orthorhombic Hf2ZrTiO8 (Imm2) was studied in MACE-MPA-0 (machine-learned potential), where its mixing energy relative to Hf3TiO8 and Zr3TiO8 in the Immm structure equals 1.950 meV per atom.